DFT results

r2SCAN meta-GGA gives the monoclinic MnOs$_{2}$(110) surface in P2/m an electron work function of 4.77 eV.